The Y_Hf–Nb_Hf pair in monoclinic HfO2 (P2_1/c) (ground-state configuration in each charge state) was studied in HSEsol (remark: not checked against measurements), where its relaxation volume (charge +1, Fermi level at the valence band top) equals 1.6 Å³ and its relaxation volume (charge +1, Fermi level at the conduction band bottom) equals 3.4 Å³. The V_F defect in CaF2 (Fm-3m) (total magnetization (μB): 1 for q = 0, 0 for q = -1) was studied in HISS (remark: this method missed its lab check), where its transition level above valence band (0/-1) equals 9.57 eV and its transition level below conduction band (0/-1) equals 1.02 eV. GaAs (F-43m) with Hf on 6.25% of the Ga sites (1.4×10²¹ cm⁻³) (periodic array of neutral dopants, at the undoped r2SCAN lattice, no spin-orbit coupling) was studied in LAK on r2SCAN geometries (remark: not checked against measurements), where its mean energy of the majority-spin Hf d level in the conduction band (above the valence band edge) equals 2.50 eV, its bottom of the majority-spin Hf d level in the conduction band (above the valence band edge) equals 2.20 eV, its top of the majority-spin Hf d level in the conduction band (above the valence band edge) equals 2.76 eV, its filling of the majority-spin Hf d level in the conduction band equals 0.0 % and its share on Hf of the majority-spin Hf d level in the conduction band equals 36 %. Al on Ge's site next to Al on Ge's site in alpha-quartz GeO2 (P3121) (charge -1, spin 1/2, about C1 symmetry, nucleus: O with 2 Al at 1.83 to 1.84 Å, with the most spin) was studied in hybrid DFT (HSE06), where its isotropic ¹⁷O hyperfine coupling a equals -46.8 MHz, its axial ¹⁷O hyperfine coupling b (A∥ = a + 2b) equals -132 MHz, its quadrupole coupling eQVzz/h of ¹⁷O equals -15.4 MHz, its field-gradient asymmetry η equals 0.34, its net spin on the atom (in its Voronoi cell) equals 0.899 electrons and its net s spin on the atom (in its PAW sphere) equals 0.012 electrons.